When trigonal HfSn2SSe5 (P3m1) is calculated with r2SCAN+rVV10, the average volume per atom is 25.5 Å3/atom.
We ran PBEsol on tetragonal GdLa3O (P4/mmm) and found that its electronic density of states near the Fermi level (within about 0.4 eV) is 1.244 states/eV per atom, its GH is 32.67 GPa, its E_VRH is 81.87 GPa, its single-crystal elastic constant C11 is 88.54 GPa, its single-crystal elastic constant C12 is 36.47 GPa and its single-crystal elastic constant C13 is 38.83 GPa.
When trigonal VWS3Se (P3m1) (pressure: 6 GPa) is calculated with HSE06+D3(BJ), the computed bandgap is 0.00 eV.
When tetragonal Sc3Cd2In (P4/mmm) (biaxially strained by +1.2% in the (100) plane) is calculated with PBEsol, the average volume per atom is 21.5 Å3/atom.
We ran EAM (force field) on tetragonal Co2Pd2Pt (I4mm) and found that its average volume per atom is 13.3 Å3/atom.
We ran PBEsol on Mn5Co6Ge (Immm) and found that its length of lattice vector a is 3.977 Å, its lattice constant b is 5.639 Å, its cell length c is 11.95 Å, its ρ is 8.683 g/cm³, its avg. NN distance rNN is 2.429 Å and its min. Co–1NN distance is 2.425 Å.
We ran PET-MAD-S 1.6 (machine-learned potential) on tetragonal Sn5S2SeTe2 (I4mm) and found that its min. optical phonon freq. at Γ (imag. as negative) is -117.6 cm-1.
We ran rev-vdW-DF2 on YLuCl2Br4 (C2) and found that its formation energy is -2.23 eV atom⁻¹.
When orthorhombic Co3In2B2 (Cmmm) is calculated with LDA, the magnetic moment per atom is 0.00 μB/atom.
When tetragonal RhAl2 (I4/mmm) is calculated with PBEsol, the electronic density of states near the Fermi level (within about 0.2 eV) is 0.291 states/eV per atom and the Fermi velocity averaged over the Fermi surface is 5.997 10⁵ m/s.
We ran evGW0@r2SCAN on trigonal CsGeSbI6 (P-31c) and found that its computed bandgap is 3.83 eV.
When rhombohedral KInI3 (R-3) is calculated with r2SCAN, the compression modulus is 13 GPa.
When MgAu2SiTe4 (I-42m) is calculated with r2SCAN (remark: doubtful: the gap is so narrow that the bands may be inverted), the reciprocal of the direction-averaged inverse hole effective mass is 0.089 m₀.
When FeCo4Pt8 (C2/m) (at 8 GPa) is calculated with EAM (force field), the average volume per atom is 13.0 Å3/atom.
We ran HSE06 on rhombohedral ZnGa2AsPO7 (R3) and found that its formation energy is -1.61 eV atom⁻¹.
When NbIrCo (P63/mmc) is calculated with HSE06, the single-crystal elastic constant C33 is 547.6 GPa, the single-crystal elastic constant C44 is 127.1 GPa, the polycrystalline Poisson's ratio ν (Hill average) is 0.293, the longitudinal wave speed cL in a polycrystal is 5.930 km/s, the vt (polycrystal) is 3.210 km/s and the Debye temperature from elastic constants is 447.0 K.